Computed values

The band of the Al-C stretch of CH3 bonded to Al (mixed with the antisymmetric Al-O stretch of O bonded to two Al and C; one mode per cell) at the reacting site after the step O-SiMe3* + [AlMe2(OiPr)]2 → O-Al2Me3(OiPr)2* + SiMe4 (earlier: SiMe3(NMe2) binds at O-H and loses NMe2 as HNMe2) on low-cristobalite SiO₂(101) (single-silanol coverage: 4.9 nm⁻²) (1.6 nm² cell) was studied in r2SCAN+rVV10 (remark: not checked against measurements; the product may have lower forms; less sure, as it couples to atoms that were held), where its I_IR per cell (E ⊥ surface) equals 0.6 km/mol.
Within PBEsol, the band of the Si-H stretch of SiH bonded to Ge and two Si (one mode per cell) beside the reacting site before the step GeH4(g) → GeH3* + H* (at two bonded surface atoms (bare Ge and bare Ge)) on otherwise hydrogen-terminated Si(110) surface (1.3 nm² cell) (remark: not checked against measurements; rough, from few k-points) is found to have an I_IR per cell (in-plane, x + y) of 60 km/mol.
The band of the antisymmetric deformation of CH3 bonded to N (the lower in wavenumber of 2 such; 2 modes per cell) at the reacting site before the step NMe2* + H* → HNMe2 (earlier: HNMe2 dissociates at a bond to H) on pristine Rh(111) (1.0 nm² cell) was studied in r2SCAN+rVV10 (remark: not checked against measurements), where its I_IR per cell (E ⊥ surface) equals 0.0 km/mol.
Within PBEsol, the band of the rock of NH2 bonded to Si (the 2nd highest in wavenumber of 3 such; one mode per cell) at the reacting site after the step N-HfCl(NH2)2* + NH3 → N-Hf(NH2)3* + HCl (earlier: HfCl4 binds at N-H and loses Cl as HCl, then NH3 replaces the grafted group's Cl with NH2, releasing HCl (twice)) on (0001) face of beta-Si₃N₄ carrying 6.0 NH₂ sites and 6.0 NH sites per nm² (1.5 nm² cell) (remark: not checked against measurements; the product may have lower forms) is found to have an I_IR per cell (E ⊥ surface) of 1.8 km/mol.
Within PBEsol, the band of the symmetric stretch of H bonded to B and Ge (one mode per cell) at the reacting site after the step B2H6(g) → BH3* + BH3(g) (at two bonded surface atoms (bare Ge and bare Ge)) on otherwise hydrogen-terminated Ge(110) surface (1.4 nm² cell) (remark: not checked against measurements; the product may have lower forms) is found to have an I_IR per cell (E ⊥ surface) of 3.9 km/mol.
The band of the torsion of CH3 bonded to N (4 modes per cell) at the reacting site after the step Ti(NMe2)4 → Ti(NMe2)3* + NMe2* on Ru(0001), with a quarter layer of O in hcp hollows (2×2) (1.0 nm² cell) was studied in r2SCAN+rVV10 (remark: not checked against measurements; the product may have lower forms), where its I_IR per cell (E ⊥ surface) equals 13 km/mol.
Within rev-vdW-DF2, the band of the in-plane vibration of H bonded to three Mo (mixed with the up-and-down vibration of H bonded to three Mo; the lower in wavenumber of 2 such; one mode per cell) at the reacting site before the step NMe2* + H* → HNMe2 (earlier: HNMe2 dissociates at a bond to H) on bare Mo(110) (1.1 nm² cell) (remark: not checked against measurements) is found to have an I_IR per cell (E ⊥ surface) of 0.1 km/mol.
Within PBEsol, the band of the Ga-O stretch of O bonded to Ga and Si (one mode per cell) at the reacting site before the step O-SiH2(NHtBu)* + H2O → O-SiH2(OH)* + tBuNH2 (earlier: SiH2(NHtBu)2 binds at O-H and loses NHtBu as tBuNH2) on amorphous InGaZnO₄ with 6.9 OH/nm² (1.2 nm² cell) (remark: not checked against measurements; one small patch, and a learned potential made the glass) is found to have an I_IR per cell (E ⊥ surface) of 0.8 km/mol.
The band of the Al-Si stretch of Si bonded to Al and three C (mixed with the motion of the slab's own bonds; one mode per cell) at the reacting site after the step SiMe3(NMe2) → SiMe3* + NMe2* on pristine Al(111) (1.1 nm² cell) was studied in r2SCAN+rVV10 (remark: not checked against measurements; the product may have lower forms), where its I_IR per cell (E ⊥ surface) equals 4.8 km/mol.
The band of the skeletal bend at C bonded to O and Ru (mixed with the skeletal bend at C bonded to three C and Ru; skeletal bend at Ru bonded to six C and O; the 3rd highest in wavenumber of 3 such; one mode per cell) at the reacting site after the step Ru(dmbd)(CO)3 → Ru(dmbd)(CO)2* + CO (dmbd = 2,3-dimethylbutadiene) on α-Al₂O₃(0001) (hydroxylated, bridging OH: 15.3 nm⁻²) (1.4 nm² cell) was studied in r2SCAN+rVV10 (remark: not checked against measurements; the product may have lower forms; less sure, as it couples to atoms that were held), where its I_IR per cell (E ⊥ surface) equals 0.0 km/mol.
Within PBEsol, the band of the Mo-O stretch of O bonded to Mo (one mode per cell) at the reacting site after the step N-H* + MoO2Cl2 → N-MoO2Cl* + HCl on aminated monoclinic-phase HfO₂(001) surface with 3.8 nm⁻² bridging NH₂ plus 3.8 nm⁻² bridging OH (1.1 nm² cell) (remark: not checked against measurements; the product may have lower forms; rough, from few k-points) is found to have an I_IR per cell (in-plane, x + y) of 35 km/mol.
The band of the symmetric Mo-Cl stretch of Cl bonded to Cu and Mo (one mode per cell) at the reacting site after the step MoOCl4 → MoOCl3* + Cl* on pristine Cu(111) (0.9 nm² cell) was studied in PBEsol (remark: not checked against measurements; the product may have lower forms), where its I_IR per cell (E ⊥ surface) equals 2.1 km/mol.